Formula & Space group & System & Method & Remark & E_vac − E_VBM [eV] \\
\hline
(10-10)-oriented Br3InSn surface & R-3 & slab thickness = 4.5 Å & r²SCAN & - & 5.97 \\
HgGe2S2 & R-3m & (11-20) surface, 5.4 Å film & PBEsol & - & 5.14 \\
(100)-oriented CaLa2N4Th surface & I4/mmm & slab thickness = 10.2 Å & r2SCAN+D4 & - & 2.76 \\
(100)-oriented AgBHg2Se4 surface & I-4 & slab thickness = 8.6 Å & PBEsol & - & 4.91 \\
(11-20)-oriented Ag2BiPSr2 surface & P3m1 & slab thickness = 9.3 Å & r²SCAN & - & 3.91 \\
(010)-oriented Cd2HgSe2Te surface & Cm & slab thickness = 11.0 Å & SG4 & - & 5.25 \\
(010)-oriented Al4As3InSb2 surface & Imm2 & slab thickness = 4.2 Å & PBEsol & - & 5.06 \\
Cd2SnSiAs4 & I-4 & (100) surface, 14.9 Å film & PBEsol & - & 4.76 \\
(001)-oriented S3SnSr2 surface & C2/c & slab thickness = 11.9 Å & r2SCAN+rVV10 & - & 3.75 \\
CoMoO6Te & - & neutral V_{Co} center in a sheet, 36-atom supercell & HSE06 & not the ground state; doubtful & 8.34 \\
Rb4OBr2 & I4/mmm & (100) surface, 13.5 Å film & r2SCAN+D3(BJ) & - & 2.25 \\
In2ZrF6 & C2/m & (010) surface, 3.9 Å film & PBEsol & - & 6.95 \\
F6InRh & C2/m & nanosheet, 3-layer & r2SCAN-L & - & 7.25 \\
HfVSnS6 & Cm & sheet, 2 layers & r2SCAN+rVV10 & - & 6.43 \\
AgTaO3 & P4/mbm & (101) surface, 8.0 Å film & HSE06 & - & 7.25 \\
BeCl6SbTl & P3 & nanosheet, 2-layer & EV93 & doubtful & 3.86 \\